First-principles data

## SnGe2O6 (#1), P1 site ordering, fraction of unlike pairs = 67%
GGA-PBE results
E − E(C2 order, 67% unlike pairs): 0.009 meV/atom